Simulation summary

Ru(0001), with a full layer of H in fcc hollows, C atom (bonded to 3 H, and to Ru of the surface) of intact adsorbed CH3, coverage 0.99 per nm²
functional: r2SCAN ΔSCF on r2SCAN+rVV10 geometries
remark: at best metastable, as a reacted form is lower
C 1s BE (vs. EF, one-point calibration to experiment): 282.68 eV

clean Co(0001), C atom (in C2H6N; bonded to 3 H and N; one of 2 alike) of the adsorbed product of the step Ti(NMe2)4 → Ti(NMe2)3* + NMe2*, adsorbate coverage of 1.19 per nm²
functional: r2SCAN ΔSCF on r2SCAN+rVV10 geometries
remark: its lab check passed, but had no case like this; the product may have lower forms
C 1s BE (vs. EF, one-point calibration to experiment): 285.09 eV

α-cristobalite SiO2(101) with 4.9 Q³ silanols/nm², C atom (in C2H7GaN; bonded to 3 H and C) of the adsorbed product of the step O-GaEt2* + NH3 → O-GaEt(NH2)* + C2H6 (earlier: GaEt3 binds at O-H and loses Et as C2H6), adsorbate coverage of 0.61 per nm²
functional: PBEsol ΔSCF on r2SCAN+rVV10 geometries
remark: its lab check passed, but had no case like this; the product may have lower forms
C 1s BE (vs. E_vac of the adsorbate-free surface, one-point calibration to experiment): 290.31 eV

hydroxylated m-ZrO2(-111) slab with 4.5 bridge-bonded OH per nm² of surface, C atom (bonded to 3 H and C) of intact adsorbed BuNH2, adsorbate coverage of 0.75 per nm²
functional: PBEsol ΔSCF on r2SCAN+rVV10 geometries
remark: its lab check passed, but had no case like this; a bond of the surface opens
C 1s BE (vs. E_vac of the adsorbate-free surface, one-point calibration to experiment): 289.45 eV

fluorinated (001) surface of monoclinic HfO2 with a bridging F coverage of 7.6 nm⁻², C atom (bonded to 3 H and N; one of 2 alike) of intact adsorbed SiMe3(NMe2), adsorbate coverage of 0.95 per nm²
functional: PBEsol ΔSCF on r2SCAN+rVV10 geometries
remark: its lab check passed, but had no case like this; one of several forms of this termination; the surface is metastable, as it has a lower form
C 1s BE (vs. E_vac of the adsorbate-free surface, one-point calibration to experiment): 290.85 eV

Mo(110)-(2×1)-O (θ = 1/2, 3-fold hollow sites), C atom (in C3H8N; bonded to 3 H and N) of reacted Zr(NEtMe)4 (split into C9H24N3Zr (on Mo and O) and C3H8N (on Mo)), adsorbate coverage of 0.55 per nm²
functional: RPBE ΔSCF on r2SCAN+rVV10 geometries
remark: its lab check passed, but had no case like this; other products may be lower
C 1s BE (vs. EF, one-point calibration to experiment): 284.96 eV

clean W(110), C atom (bonded to H and 2 C, and to 3 W of the surface) of intact adsorbed (benzene)(1,3-cyclohexadiene)ruthenium, adsorbate coverage of 0.88 per nm²
functional: PBEsol ΔSCF on r2SCAN+rVV10 geometries
remark: its lab check passed, but had no case like this; partly dissociated, with a bond stretched by over 18%
C 1s BE (vs. EF, one-point calibration to experiment): 284.89 eV

clean Pt(111), C atom (in CH3; bonded to 3 H, and to Pt of the surface) of the adsorbed product of the step AlMe2(OiPr) → AlMe(OiPr)* + Me*, adsorbate coverage of 0.94 per nm²
functional: r2SCAN ΔSCF on r2SCAN+rVV10 geometries
remark: its lab check passed, but had no case like this; the program warned about the relaxation's electronic state; the product may have lower forms
C 1s BE (vs. EF, one-point calibration to experiment): 282.87 eV

clean, distorted cubic TaN(100) surface, C atom (bonded to H, O and 2 C) of intact adsorbed AlMe2(OiPr), adsorbate coverage of 0.65 per nm²
functional: RPBE ΔSCF on r2SCAN+rVV10 geometries
remark: its lab check passed, but had no case like this; the thin slab distorts; the surface is metastable, as it has a lower form; the slab is probably too thin, so it may be 0.4 eV off; the hole is probably overscreened in this small cell
C 1s BE (vs. EF, one-point calibration to experiment): 287.33 eV

bare β-Si3N4(0001), C atom (in C4H9Si; bonded to 3 H and Si) of reacted SiMe4 (split into C4H9Si (on Si) and 3 × H (on N)), coverage 0.67 per nm²
functional: r2SCAN ΔSCF on r2SCAN+rVV10 geometries
remark: its lab check passed, but had no case like this; the surface is metastable, as it has a lower form; other products may be lower
C 1s BE (vs. E_vac of the adsorbate-free surface, one-point calibration to experiment): 289.82 eV

clean Cu(111), C atom (in C2H5; bonded to 3 H and C; one of 2 alike) of the adsorbed product of the step ZnEt* → Zn* + Et* (earlier: ZnEt2 dissociates at its bond to Et), adsorbate coverage of 1.14 per nm²
functional: PBEsol ΔSCF on r2SCAN+rVV10 geometries
remark: its lab check passed, but had no case like this; the product may have lower forms
C 1s BE (vs. EF, one-point calibration to experiment): 284.37 eV

NH2/H-terminated AlN(10-10) (one NH2 on each top-layer Al, one H on each top-layer N), C atom (bonded to 3 H and N; one of 8 alike) of intact adsorbed Hf(NMe2)4, adsorbate coverage of 1.08 per nm²
functional: r2SCAN ΔSCF on r2SCAN+rVV10 geometries
remark: its lab check passed, but had no case like this
C 1s BE (vs. E_vac of the adsorbate-free surface, one-point calibration to experiment): 289.49 eV

amorphous Al2O3 with 7.2 OH per nm², C atom (bonded to 3 H and C; one of 12 alike) of intact adsorbed Hf(OtBu)4, coverage 0.45 per nm²
functional: r2SCAN ΔSCF on r2SCAN+rVV10 geometries
remark: its lab check passed, but had no case like this; one small patch, and a learned potential made the glass; the surface is metastable, as it has a lower form; partly dissociated, with a bond stretched by over 18%; a bond of the surface opens
C 1s BE (vs. E_vac of the adsorbate-free surface, one-point calibration to experiment): 289.51 eV

clean NiSi(010) (Pnma setting, b the shortest axis), C atom (in C2H6N; bonded to 3 H and N; one of 2 alike) of reacted Sn(NMe2)4 (split into C6H18N3Sn (on Ni and Si) and C2H6N (on Si)), adsorbate coverage of 0.44 per nm²
functional: r2SCAN ΔSCF on r2SCAN+rVV10 geometries
remark: its lab check passed, but had no case like this; the thin slab distorts; the surface is metastable, as it has a lower form; other products may be lower
C 1s BE (vs. EF, one-point calibration to experiment): 285.34 eV

bare (100)-oriented germanium surface with asymmetric dimers in a primitive (2×2) pattern, C atom (in C2H6N; bonded to 3 H and N; one of 2 alike) of the adsorbed product of the step Ta(NMe2)5 → Ta(NMe2)4* + NMe2*, adsorbate coverage of 0.78 per nm²
functional: r2SCAN ΔSCF on r2SCAN+rVV10 geometries
remark: its lab check passed, but had no case like this; the product may have lower forms
C 1s BE (vs. E_vac of the adsorbate-free surface, one-point calibration to experiment): 290.38 eV

hydroxylated bixbyite In2O3(111), with 3.4 bridging OH per nm², C atom (in CHO2; bonded to H and 2 O) of reacted HCOOH (split into CHO2 (on In) and H (on O)), coverage 0.56 per nm²
functional: PBEsol ΔSCF on r2SCAN+rVV10 geometries
remark: other products may be lower; less sure, as electrons probably drifted into a level that the hole pulls down
C 1s BE (vs. E_vac of the adsorbate-free surface, one-point calibration to experiment): 292.84 eV